Q: What does one-shot HSE06 on r²SCAN+rVV10 orbitals and geometries give for a free-standing (001) slab of polar orthorhombic (Pca21) Hf0.5Zr0.5O2 with 3 cation layers (polar axis c, Hf and Zr in alternate planes, 1×2 cell, with 1 × (O²⁻ added on the positive face and O²⁻ taken off on the negative face) per 53 Å² cell, faces named by its polarization as cut) (remark: not checked against measurements; the film left that phase as it relaxed, and what it became depends on the search)?
A: The surface excess energy per unit area relative to the parent crystal, averaged over both sides is 1.316 J/m2, the relative energy ΔE referenced to monoclinic P21/c bulk is 790.5 meV per cation and the energy change relative to the bare film per pair of surface charges added (negative = favorable) is -5.567 eV.

Task: estimate the PBEsol on r²SCAN+rVV10 geometries result for a free-standing (101) slab of polar orthorhombic (Pca21) ZrO2 with 8 cation layers (polar axis c, 1×2 cell, with 1 × (OH⁻ added on the positive face and H⁺ added on the negative face) per 74 Å² cell) (remark: not checked against measurements; includes the effect of the field from its faces' net charge).
Answer: slab energy in excess of the bulk crystal and free H2O at 0 K, divided by the total area of both surfaces 1.423 J/m2, total energy referenced to the bulk monoclinic (P21/c) crystal and isolated H2O molecules at T = 0 K 464.0 meV per cation and ΔE per surface charge pair added by H2O uptake, vs. the bare slab (negative if favorable) -3.340 eV

Task: estimate the r²SCAN on r²SCAN+rVV10 geometries result for a substrate-free HfO2 film 6 cation layers thick, cut parallel to the (001) plane of the tetragonal P42/nmc crystal (indexed on a 3.6 × 3.6 × 5.2 Å cell, with 3 H2O taken up on each face per 25 Å² cell) (remark: not checked against measurements; the film left that phase as it relaxed, and what it became depends on the search).
Answer: slab energy in excess of the bulk crystal and free H2O at 0 K, divided by the total area of both surfaces -0.812 J/m2 and total energy referenced to the bulk monoclinic (P21/c) crystal and isolated H2O molecules at T = 0 K -67.1 meV per cation